Calculated properties

Ag2AsS3 (space group Cm), Se substituting for S (next to 2 Ag and 2 As), 1 in 15; vdW-DF-cx (remark: doubtful: it includes the strain energy of another functional's geometry); substitution energy 0.4 eV
Be6Cd2Zn4Te11Br (space group Cm), middle pair; PBEsol; energy of the pair relative to the two isolated defects -0.857 eV
(010)-oriented CdMg2Te3 surface (space group Cc, no. 9), 20.5 Å slab; PBEsol; electron affinity 3.8 eV
LaAuO (space group R-3m); PBEsol; Debye temperature (elastic) 221.7 K
(110)-oriented Si2C surface (space group I4_1/amd, no. 141), 8.0 Å slab; MACE-MPA-0 (machine-learned potential); surface formation energy 2.1 J m-2
InScY2Na4Se8 (space group C2/m, no. 12); r2SCAN; electron effective mass 0.23 m₀
Ni2CoTa, (100)-oriented film, ~7 Å thick, outermost Co replaced by Mn; PBEsol+DMFT; largest lasting magnetic moment of any d shell in the paramagnetic regime 3.599 μB; max. instantaneous d moment 3.733 μB
PdP3 (space group Im-3), S substituting for P, 1 in 24; HSE06; substitution energy 0.6 eV
Al2Ga2In3As7 (space group P1, no. 1), neutral antisite As on the Al sublattice (site 1 of 2), supercell size: 28 atoms; TPSSh; calculated maximum gap around the Fermi energy 0.312 eV; calculated energy gap between occupied and unoccupied states 0.312 eV
NiMo2Ti3 (space group P4/mmm, no. 123), Ta incorporated on the Mo sublattice, 1 of 8 replaced; HSE06; DOS near EF (about ±0.4 eV) 0.813 states/eV per atom
VNbO5 (space group P2_1/m, no. 11); HSE06; separation of the closest pair of atoms 1.554 angstrom
(11-20)-oriented AlPtCaSr surface (space group R3m, no. 160), 8.6 Å slab; r2SCAN; surface formation energy 0.7 J m-2